Computed values

When AlBMg2O5 (Pbam) is calculated with r²SCAN, the bulk modulus is 182 GPa.